Within rVV10, PtVSe₃Te in Pm, #6 is found to have a net magnetization of 0.2 μ_B/atom. Mn2Al2SiGe in Imma was studied in optPBE-vdW, where its net magnetization equals 0.5 μ_B/atom. Within PBEsol+SOC, the (101) surface of CaMnSb2 in P4/nmm (7.9 Å film) (remark: not the ground state) is found to have a net magnetization of 0.6 μ_B/atom. A (10$\bar{1}$0)-oriented film of Ti$_{2}$WO$_{6}$ (ca. 13 Å thick, in the ordered crystal's own setting, outermost Ti sites occupied by Mo) was studied in HISS, where its net magnetization equals 0.2 μ_B/atom. tetragonal Fe$_{4}$ScP$_{2}$(001) in P4$_{2}$/mnm, no. 136 (film thickness 8.8 Å) was studied in DFT-r2SCAN, where its net magnetization equals 1.2 μ_B/atom. Within mBEEF, Ni3Sn-type Pt$_{3}$U(0001) (film thickness 5.0 Å) is found to have a net magnetization of 0.4 μ_B/atom. The (100) surface of SrMn2C2 in I4/mmm (5.3 Å film) was studied in optB88-vdW, where its net magnetization equals 0.6 μ_B/atom. The (110) surface of YZrCo2 in P4/mmm (4.5 Å film) was studied in HSE12s, where its net magnetization equals 0.4 μ_B/atom. Within DFT-r2SCAN, the (11-20) surface of La2CoMnO6 in R-3 (5.5 Å film) is found to have a net magnetization of 0.6 μ_B/atom. monoclinic MnIr$_{2}$Te$_{6}$(010) in C2/m, no. 12 (film thickness 4.0 Å) was studied in HSEsol, where its net magnetization equals 0.3 μ_B/atom. Within DFT-r2SCAN, Fe3Pt2Pd in P2/m is found to have a net magnetization of 1.7 μ_B/atom. tetragonal Os$_{2}$PuSi$_{2}$(100) in I4/mmm, no. 139 (film thickness 8.2 Å) was studied in DFT (LDA), where its net magnetization equals 1.0 μ_B/atom.